Calculated properties

With DFT-PBE, we obtain for a Sn-for-Al substitution (Sn_Al) (next to 8 Al and 4 Cu) in Al3 Cu1 (C2/m, no. 12) (1/27 substitution) a N(E) within ~0.4 eV of EF of 0.342 states/eV per atom.

With DFT-PBEsol, we obtain for ordered PbSe0.5Te0.5 (R-3m, no. 166) an enthalpy of formation of -0.5 eV atom⁻¹.

Calculations on a neutral C interstitial in CsCl-type RuSi (Pm-3m) (32-atom cell, Si-rich) with DFT-PBEsol yield an energy of formation of 3.8 eV.

With DFT-PBE, we obtain for a (11-20)-oriented C1 Si1 surface (R-3m, no. 166) (4.6 Å thick layer) an average nearest-neighbor distance of 1.649 Å, a slab thickness between the outermost nuclei of 2.860 Å and a smallest interatomic separation of 1.397 Å.

With DFT-PBE, we obtain for Ga9 In2 N12 Y1 (P1, no. 1) a me* of 0.13 m_0.

Calculations on the (10-10) surface of wurtzite InSb (P63mc) (8.1 Å film) with DFT-HSE06 yield an electron affinity of 3.7 eV. Measurements on InSb (zincblende, F-43m) find an electron affinity of 4.72 eV (300 K).

Calculations on a Ta-for-Ti substitution (Ta_Ti) (8-fold site) in Ge3 Ti5 (P6_3/mcm, no. 193) (1/20 substitution) with WC yield a N(E) within ~0.4 eV of EF of 0.712 states/eV per atom.

With DFT-PBE, we obtain for a (110)-oriented Sn1 Ti2 Zn1 surface (Pmmm, no. 47) (11.8 Å thick layer) a N(E) within ~0.2 eV of EF of 1.063 states/eV per atom.

Calculations on a (001)-oriented cristobalite-type GeO2 surface (P4_12_12, no. 92) (5.5 Å thick layer) with SCAN yield an ionization energy of 8.5 eV.

Calculations on Al2 As3 In4 Sb3 (P1, no. 1) with DFT-HSE06 yield a theoretical energy separation between the highest filled and lowest empty states of 0.081 eV.

With DFT-PBEsol, we obtain for a neutral vacant Zn site (Va_Zn) in La1 Th3 Zn2 (Fmm2, no. 42) (relative to the pure elements, supercell of 24 atoms) an energy of formation of 1.3 eV.

With DFT (LDA), we obtain for the (100) surface of TiSiGe (C2/m) (6.9 Å film) a N(E) within ~0.2 eV of EF of 0.494 states/eV per atom.

Calculations on Mo1 Nb1 Te8 W2 (Pm, no. 6) with r2SCAN+D3(BJ)-ATM yield a N(E) within ~0.4 eV of EF of 0.287 states/eV per atom.

With vdW-DF-C09, we obtain for the (001) surface of RuCo4 (C2/m) (10.5 Å film) (remark: doubtful: it includes the strain energy of another functional's geometry) a surface energy σ of 3.5 J/m2.

With WC, we obtain for substitutional Si (Si_Ag) in fcc Ag (1/27 substitution) (remark: doubtful: it includes the strain energy of another functional's geometry) a ΔE_sub of 0.3 eV.

Calculations on C3 Ge1 Si3 Sn1 (R3m, no. 160) with SevenNet-0 (machine-learned potential) yield a volume of 14 Å³ per atom.